DFT results

compound	space group	case	method	remark	result
clean (100) facet of the cubic polymorph of TaN (distorted structure)	-	B atom (bonded to 3 Cl, and to N of the surface) of intact adsorbed BCl3, coverage 0.65 × 10¹⁴ cm⁻²	r²SCAN ΔSCF on r²SCAN+rVV10 geometries	its lab check passed, but had no case like this; the thin slab distorts; the surface is metastable, as it has a lower form; the slab is probably too thin, so it may be 0.4 eV off; a bond of the surface opens	BE(B 1s) relative to the Fermi edge with single-line experimental calibration 193.00 eV
CH2OH* on Ir(211) at an acac precoverage of 1.6 nm⁻²	-	1.82 nm² cell, acac: acetylacetonate	rev-vdW-DF2	the layer has a lower arrangement that the search missed; the search may have missed a lower arrangement of the layer	shortest C-Ir distance (adsorbate C, surface Ir) 2.06 Å; shortest O-Ir distance (adsorbate O, surface Ir) 2.25 Å; d_C–H of the adsorbed species 1.10 Å; d_C–O of the adsorbed species 1.47 Å; d_O–H of the adsorbed species 0.99 Å
TS1 structure on the aqueous-phase pathway for Ge–O scission of Ge(OH)3-OGe(OH)3 (a molecular model of GeO2) by the HF2⁻ anion	-	1 further explicit water, etchant at 1 mol/L, associative path; at this point: Ge-F forms	ωB97M-V/SMD//B3LYP-D4	-	bond order (Wiberg) of the Ge–O linkage to the departing fragment 0.72; IAO charge on the central Ge atom 1.76 e; IAO charge on the leaving O -0.94 e; forming-bond Ge–F Wiberg index 0.16
bare m-ZrO2(-111) surface	-	surface Zr atom (bonded to 6 O, and to Cl of the adsorbate; 1.1 Å below the adsorbate-free surface's top heavy atom; one of 2 alike) beside intact adsorbed TaCl5, coverage 0.75 × 10¹⁴ cm⁻²	r²SCAN ΔSCF on r²SCAN+rVV10 geometries	its lab check passed, but had no case like this; less sure for a transition metal in a compound	Zr 3d5/2 binding energy shift relative to the substrate peak 0.08 eV; initial-state component of the Zr 3d5/2 binding energy shift with respect to the substrate line 0.10 eV; relaxation contribution to the Zr 3d5/2 chemical shift with respect to the substrate peak -0.02 eV
Ta diffusion along the Σ3 (111)[1-10] symmetric tilt grain boundary in fcc Cu	-	-	DFT-r2SCAN	this method missed its lab check	energy difference between substitutional Ta and the most stable state of Ta there 0.00 eV; energy of the Ta–vacancy pair on the Cu lattice sites above the Ta ground-state configuration there 1.07 eV
amorphous LaAlO3	-	reaction Al-O + CH3OH → Al-OCH3 + H-O of one molecule with one Al-O bond, at one 1.75 Å bond picked as typical, with the attacked Al bonded to 4 O, and the leaving O to 2 Al and 2 La at angles of 85°, 121° and 126° to the bond	transition-state theory on r²SCAN+rVV10	not checked against measurements; a learned potential made the glass; other bonds change too; includes the molecule's move from another atom, where it may react more easily; the attacked bond doesn't fully break; a higher saddle may lie on the way; no tunnelling or back reaction	log10 of the pre-exponential factor in s⁻¹ at 25 °C, including the zero-point contribution 13.3; log10 of the pre-exponential factor in s⁻¹ at 400 °C, including the zero-point contribution 13.3; log10 of the pre-exponential factor in s⁻¹ at 900 °C, including the zero-point contribution 13.3
gas-phase conversion of Ga(OH)F2 to Ga(OH)2F via protonolysis by H2O with release of HF	-	-	collision-limit rate theory on ωB97M-V//ωB97X-D3(BJ)	this method missed its lab check on rates; no saddle was found, and the real rate may be far lower	upper bound on log₁₀(k∞/k_coll) at 100 °C -3.6; upper bound on log₁₀(k∞/k_coll) at 200 °C -3.0; upper bound on log₁₀(k∞/k_coll) at 300 °C -2.5; upper bound on log₁₀(k∞/k_coll) at 400 °C -2.3
rutile SnO2	P42/mnm	Cr on Sn's site, charge -1, spin 3/2, about D2h symmetry, nucleus: O with 3 Sn at 2.06 to 2.07 Å, 4.27 Å from the atom with the most spin, mean of 8 alike	DFT-HSE06	-	smallest-magnitude principal value of the ¹⁷O hyperfine tensor -0.11 MHz; intermediate-magnitude principal value of the ¹⁷O hyperfine tensor -0.14 MHz; ¹⁷O A-tensor eigenvalue of largest magnitude -0.60 MHz; core-polarization contribution to the ¹⁷O isotropic hyperfine coupling constant 0.02 MHz
beta-Ga2O3	No. 12	Zn–Sn complex (Zn(Ga)–Sn(Ga)), most stable configuration of each charge state	DFT-HSE06	the supercell may bias an open shell's anisotropy; a charge isn't stable at this strain; not checked against measurements	change in defect formation energy at +2% biaxial strain in the (001) plane for charge state +1, with the Fermi level at the VBM -203 meV
isolated slab with 6 metal-atom layers built from bulk ferroelectric Pca21 Hf0.5Zr0.5O2 in the (010) orientation	-	polarization ∥ c, Hf and Zr in alternate planes, 1 replacement(s) of 3 O by 2 N on every face per 27 Å² cell	PBEsol on r²SCAN+rVV10 geometries	not checked against measurements; the bare film is only metastable	ΔE per 3 O → 2 N substitution (vs. bare film, NH3 in, H2O out, negative if favorable) 4.527 eV
dissociation of adsorbed HCOOH into adsorbed HCO and OH on Ru(0001) with 1.3 cyclopentadienyl (Cp) per nm² already adsorbed	-	1.59 nm² of surface per periodic cell	harmonic transition-state theory on rev-vdW-DF2	this method missed its lab check on clean surfaces' barriers; any barrier to entering the layer is left out	log10 γ (reaction probability per gas-phase collision with the surface, no blocking by the layer, 300 °C) 0.0
bare monoclinic HfO2(001)	-	surface Hf atom (bonded to 5 O and H; 0.9 Å below the adsorbate-free surface's top heavy atom) beside reacted trisilylamine (split into H8NSi3 (on Hf and O) and H (on Hf)), coverage 0.95 per nm²	r²SCAN+rVV10	the surface is metastable, as it has a lower form; other products may be lower	smallest bond length d(Hf–O) 2.00 Å; longest Hf–O bond 2.28 Å; d(Hf–H) 2.04 Å
a 6-atom Fe cluster on bare MgO(100)	-	unreacted with the surface	rev-vdW-DF2	the same calculation in r2SCAN+rVV10 missed its lab check; the flat form isn't level	energy of the heaped or upright form relative to the flat-lying form -1.88 eV
rhombohedral Bi2Te3	R-3m	Mg on Bi's site	HSE06 + a hydrogenic model with r²SCAN's band mass	spin-orbit coupling matters here, and is left out; this method missed its lab check	transition level ε(0/−1) measured from the VBM 0.00 eV; transition level ε(0/−1) measured down from the CBM 0.86 eV
Si–N bond cleavage by H3PO4 together with H3O⁺ in the silicon nitride cluster model Si(NH2)2(OH)-NHSiH3 in aqueous solution	-	associative mechanism, 3 additional explicit waters, preformed etchant complex at 1 mol/L	r²SCAN-D4/SMD//B3LYP-D4	this method missed its lab check; no saddle was found, so a constrained structure stands in for it	relative Gibbs energy of TS4 (Si-N bond breaking, 25 °C, separated reactants set to zero) -41.2 kJ mol⁻¹
ZrO2 (polar orthorhombic Pca2₁) doped with Ca on 6.25% of the cation sublattice and charge-balanced by vacancies on 3.12% of O sites	-	film constrained in plane to the (001) net of the polar phase, biaxially strained by +2%, own lowest-energy orientation, alloy modeled by one Zr30Ca2O62 SQS	DFT-PBEsol	not checked against measurements	smallest of the three pseudocubic lattice parameters 5.021 Å; intermediate pseudocubic lattice parameter 5.180 Å; longest pseudocubic axis 5.310 Å